First-principles data

DFT (r2SCAN) predicts that Mo4Gd2LiKO16 (C2/c) has a ρ_calc of 5.15 g/cc, an E_hull (compound itself excluded from the hull) of -6 meV per atom and an E_coh of 5.88 eV atom⁻¹.
DFT (r2SCAN) gives MoNbB (Cmcm) a ρ_calc of 8.59 g/cc, an E_hull (compound itself excluded from the hull) of 42 meV per atom, an E_coh of 6.64 eV atom⁻¹ and a DOS at E_F of 0.38 per eV per atom.
r2SCAN+rVV10 gives La2Te2S (Pnma) a ρ_calc of 6.10 g/cc, an E_hull (compound itself excluded from the hull) of 14 meV per atom and an E_coh of 5.41 eV atom⁻¹.
DFT (r2SCAN) predicts that TbSeO3F (P2_1/m) has a ρ_calc of 4.98 g/cc and an E_hull (compound itself excluded from the hull) of 15 meV per atom.
DFT (r2SCAN) predicts that CoThBC (P4/nmm) has a ρ_calc of 10.01 g/cc, an E_hull (compound itself excluded from the hull) of -27 meV per atom, an E_coh of 6.58 eV atom⁻¹ and a DOS at E_F of 0.21 per eV per atom.
DFT (r2SCAN) gives Ba4Ti3O10 (Fmm2) a ρ_calc of 5.95 g/cc, an E_hull (compound itself excluded from the hull) of 3 meV per atom and an E_coh of 6.33 eV atom⁻¹.
r2SCAN+rVV10 predicts that AgNaSb2 (Cmcm) has a ρ_calc of 5.76 g/cc, an E_hull (compound itself excluded from the hull) of 116 meV per atom, an E_coh of 2.57 eV atom⁻¹ and a DOS at E_F of 0.27 per eV per atom.
DFT (r2SCAN) gives ordered Hf0.9375Ti0.0625O2 (Im-3m) a ρ_calc of 10.59 g/cc and an E_hull (compound itself excluded from the hull) of 98 meV per atom.
r2SCAN+rVV10 gives TiGe2O6 (C2/c) a ρ_calc of 4.20 g/cc, an E_hull (compound itself excluded from the hull) of 83 meV per atom and an E_coh of 5.66 eV atom⁻¹.
DFT (r2SCAN) gives Al2Ca3Ge3 (Pnma) a ρ_calc of 3.57 g/cc, an E_hull (compound itself excluded from the hull) of -10 meV per atom, an E_coh of 3.76 eV atom⁻¹ and a DOS at E_F of 0.03 per eV per atom.
r2SCAN+rVV10 predicts that VBiCa2O6 (Cmc2_1) has a ρ_calc of 5.02 g/cc, an E_hull (compound itself excluded from the hull) of -41 meV per atom and an E_coh of 5.63 eV atom⁻¹.
r2SCAN+rVV10 gives Cu9Ni4Sc11 (Cmmm) a ρ_calc of 5.60 g/cc, an E_hull (compound itself excluded from the hull) of 40 meV per atom, an E_coh of 4.58 eV atom⁻¹ and a DOS at E_F of 0.67 per eV per atom.
When Ni3GeTe2 (P63/mmc) is measured, the density is 7.89 g/cm³ (hexagonal, X-ray density). r2SCAN+rVV10 gives Ni3GeTe2 (P63/mmc) a ρ_calc of 7.70 g/cc, an E_hull (compound itself excluded from the hull) of 6 meV per atom, an E_coh of 4.22 eV atom⁻¹ and a DOS at E_F of 0.56 per eV per atom.
DFT (r2SCAN) gives HfZn3 (Pm-3m) a ρ_calc of 9.74 g/cc, an E_hull (compound itself excluded from the hull) of 26 meV per atom, an E_coh of 2.91 eV atom⁻¹ and a DOS at E_F of 0.57 per eV per atom.
r2SCAN+rVV10 predicts that SnY4N3 (P6_3/mmc) has a ρ_calc of 6.13 g/cc, an E_hull (compound itself excluded from the hull) of 34 meV per atom, an E_coh of 6.12 eV atom⁻¹ and a DOS at E_F of 0.16 per eV per atom.
DFT (r2SCAN) predicts that BaWN3 (P21/c) has a ρ_calc of 7.19 g/cc, an E_hull (compound itself excluded from the hull) of 37 meV per atom and an E_coh of 5.67 eV atom⁻¹.
hybrid DFT (HSE06) gives Cr7AuMn16O32 (P-1) a ρ_calc of 5.26 g/cc.
When Nd2GeO5 (phase not stated) is measured, the density is 6.55 g/cm³. DFT (r2SCAN) gives Nd2GeO5 (P2_1/c) a ρ_calc of 6.31 g/cc and an E_hull (compound itself excluded from the hull) of -16 meV per atom.
vdW-DF-cx predicts that ScInTe3 (R3m) has a ρ_calc of 6.00 g/cc and an E_hull (compound itself excluded from the hull) of 60 meV per atom.
Measurements on Al2Te3 (hexagonal) find a density of 4.5 g/cm³ (298 K). Measurements on Al2Te3 (phase not stated) find a cohesive energy of 3.36 eV per atom (heats of formation). r2SCAN+rVV10 gives beta-Al2Te3 (P21/c) a ρ_calc of 4.36 g/cc, an E_hull (compound itself excluded from the hull) of -19 meV per atom and an E_coh of 3.53 eV atom⁻¹.
DFT (r2SCAN) predicts that TiTa4W3 (Pmmm) has a ρ_calc of 16.20 g/cc, an E_hull (compound itself excluded from the hull) of 22 meV per atom, an E_coh of 7.61 eV atom⁻¹ and a DOS at E_F of 0.84 per eV per atom.
DFT (r2SCAN) predicts that Y2Co3Al (R-3m) has a ρ_calc of 6.28 g/cc, an E_hull (compound itself excluded from the hull) of 49 meV per atom, an E_coh of 4.55 eV atom⁻¹ and a DOS at E_F of 0.66 per eV per atom.
DFT (r2SCAN) gives RuMgLaBaO6 (R3) a ρ_calc of 6.52 g/cc, an E_hull (compound itself excluded from the hull) of 15 meV per atom and an E_coh of 5.75 eV atom⁻¹.
revTPSS gives CuPd3Ca4 (Pmm2) a ρ_calc of 4.90 g/cc and a DOS at E_F of 0.38 per eV per atom.